{"compound": "polar orthorhombic (Pca21) HfO2 with Mg on 3.12% of the cation sites and Nb on 6.25% of the cation sites", "system": "stress-free, one quasi-random Hf29Nb2MgO64 cell, uniform polarization reversal with oxygen crossing the cation planes, through Pbcm", "method": "PBEsol", "remark": "not checked against measurements", "energy barrier to polarisation reversal, ΔE_b [meV per formula unit]": 160.3, "total energy change on polarization reversal with the dopant configuration frozen [meV per formula unit]": -1.6, "half of the polarisation reversal 2P_s along the c-axis [μC cm⁻²]": 68.2}
{"compound": "gas-phase reaction BBr(OCH3)2 + CH3OH → B(OCH3)3 + HBr", "method": "CCSD(T)//ωB97X-D3(BJ)", "remark": "the same calculation in ωB97M-V missed its lab check on activation energies; its basis overbinds saddles with such heavy atoms, so the barrier is probably too low", "enthalpic barrier at 298 K from infinitely separated reactants along the singlet reaction path [kJ/mol]": 5.9}
{"compound": "equilibrium [Sb(OH)6]⁻ + C6H6O2 ⇌ [Sb(C6H4O2)(OH)4]⁻ + 2 H2O in aqueous solution", "system": "ligand, in any protonation state: catecholate", "method": "PBE0-D3(BJ)/SMD//B3LYP-D4 with 12 explicit outer waters", "remark": "not checked against measurements, and ωB97M-V/SMD's mean absolute error on binding constants is 2.5 log units", "logarithmic equilibrium constant log K at 25 °C": 6.2}
{"compound": "4H-SiC", "space_group": "P63mc", "system": "Ga on Si's site next to interstitial F, in its lowest form at each charge", "method": "r2SCAN", "remark": "the pair may not be bound; not checked against measurements", "lowest eigenvalue of the elastic dipole tensor in charge state -2, with the Fermi level at the VBM (positive for lattice expansion) [eV]": 15.6, "middle principal elastic dipole moment at charge -2, Fermi level at VBM (sign convention: positive expands the crystal) [eV]": 17.2, "largest elastic dipole eigenvalue at charge -2, Fermi energy at the valence-band maximum (positive if the lattice expands) [eV]": 24.7}
{"compound": "NH2/H-terminated AlN(10-10) (one NH2 per surface Al, one H per surface N)", "system": "etch step *Al + *NH + HF(g) + NH3(g) → *Al-F + *NH-H + NH3(g) (HF splitting its H-F bond over Al and NH, with NH3 as the proton's relay), simulation cell of 0.93 nm²", "method": "HSE06-D3(BJ)//r2SCAN+rVV10", "remark": "not checked against measurements; a barrierless path may exist; a higher saddle may lie on the way; other bonds change too; the saddle covers only a later part of the step; the saddle covers only part of the step", "reverse barrier from an intermediate [eV]": 0.61}
{"compound": "β-Si3N4(10-10) with surface densities of 4.5 nm⁻² for NH2 and 4.5 nm⁻² for NH", "system": "band of the rock of CH3 bonded to Si (mixed with the antisymmetric Si-C stretch of CH3 bonded to Si; the 2nd highest in wavenumber of 3 such; 2 modes per cell) at the reacting site after the step N-H* + SiMe3(NMe2) → N-SiMe3* + HNMe2, in-plane cell area of 1.3 nm²", "method": "rev-vdW-DF2", "remark": "such values missed their lab check in r2SCAN+rVV10; the product may have lower forms", "harmonic freq. (intensity-weighted avg.) [cm-1]": 763}
{"compound": "α-cristobalite SiO2(101) with 4.9 single silanols per nm²", "system": "band of the Si-O stretch of OH bonded to Si (mixed with the bend of OH bonded to Si; motion of the slab's own bonds; the higher in wavenumber of 2 such; one mode per cell) at the reacting site before the step O-SiMe3* + SiH2Cl2 → O-SiH2Cl* + SiMe3Cl (earlier: SiMe3(NMe2) binds at O-H and loses NMe2 as HNMe2), 1.6 nm² cell", "method": "PBEsol", "remark": "such values missed their lab check in r2SCAN+rVV10", "harm. freq. [cm-1]": 928}
{"compound": "O vacancy decorated with NH near the interface of amorphous HfO2 on amorphous In2O3", "system": "at a depth of 0.0 Å in amorphous HfO2 from interface 1", "method": "HSE06", "remark": "one site in one model; the passivant doesn't stay bonded at the defect; the defect moves or rebonds away from this site; its depth differs with its charge", "spin-only total magnetic moment of the supercell, charge state +5 [Bohr magnetons]": 1, "peak single-atom spin from Hirshfeld population analysis, on N, in the +5 charge state [Bohr magnetons]": 0.51}
{"compound": "a-SiOₓ (x = 1.75, Si40O70 model)", "system": "one triplet O2 molecule", "method": "transition-state theory on PBE0-D3(BJ) on r2SCAN+rVV10 geometries", "remark": "not checked against measurements; the glass is a bond-switching model; the search can miss sites where the gas takes an electron or reacts; may hold only below about 10^5 Pa; uncertain by an order of magnitude or more; a real film may be far more permeable", "decadic logarithm of the gas permeability coefficient in mol/(m s Pa), low-concentration limit, 25 °C, median of 5 model cells": -31.5}
{"compound": "Re atom at an interstitial site inside a suspended 2H-WSe2 monolayer", "method": "r2SCAN+rVV10 + SOC", "remark": "the same atoms are lower as another defect; its charges may be different centres; such values missed their lab check", "transition level ε(0/-) measured from the VBM [eV]": 1.05, "transition level ε(0/-) measured down from the CBM [eV]": 0.36, "CTL (0/-1) w.r.t. vacuum [eV]": -4.04}
{"compound": "cubic diamond (carbon)", "system": "substitutional tellurium impurity (Te_C), q = +1, S = 1/2, n_def = 1 × 10²⁰ cm⁻³, no scattering by free electrons or holes", "method": "r2SCAN + T-matrix and Boltzmann transport", "remark": "this method missed its lab check on dopants that give free carriers; leaves out scattering by the defect's spin or reorientation", "average rate of phonon scattering by defects at 4 THz [ns⁻¹]": 31, "average rate of phonon scattering by defects at 6 THz [ns⁻¹]": 770, "average rate of phonon scattering by defects at 8 THz [ns⁻¹]": 160, "average rate of phonon scattering by defects at 12 THz [ns⁻¹]": 130, "average rate of phonon scattering by defects at 16 THz [ns⁻¹]": 160, "average rate of phonon scattering by defects at 24 THz [ns⁻¹]": 140}
{"compound": "Si0.5Ge0.5(100)-2×1 with one Cl saturating the dangling bond of each dimer atom", "system": "etch step (*Ge)GeCl3 + HCl(g) → *GeH + GeCl4(g) (HCl breaking the last Ge-Ge back bond; once the site has reacted with 2 Cl2), before its 2.57 Å bond breaks, the reacting Ge has bonded neighbors Cl at 2.17, 2.17, 2.18 Å and Ge at 2.57 Å, simulation cell area 1.22 nm²", "method": "RPBE//r2SCAN+rVV10", "remark": "r2SCAN+rVV10 missed its lab check on barriers; includes the strain of a crowded layer; one random arrangement of the alloy", "intrinsic activation barrier (referenced to the adsorbed reactants) [eV]": -0.25, "transition-state energy minus the sum of the isolated reactant energies [eV]": -0.19, "overall reaction barrier, taken as the greatest climb from any state to a later one on the energy profile including desorption [eV]": 0.06}